Computed values

1. OH-terminated α-cristobalite SiO2(101) with 4.9 single Si-OH groups per nm², band of the bend of OH bonded to Hf and Ta (mixed with the Hf-O stretch of O bonded to Hf and Ta; the lower in wavenumber of 2 such; one mode per cell) at the reacting site after the step Ta-O-H* + HfCl4 → Ta-O-HfCl3* + HCl (earlier: TaCl5 binds at O-H and loses Cl as HCl, then H2O replaces the grafted group's Cl with OH, releasing HCl (four times)), 1.6 nm² surface cell: PBEsol (remark: not checked against measurements; the product may have lower forms) I_IR per cell (E ⊥ surface) 26 km/mol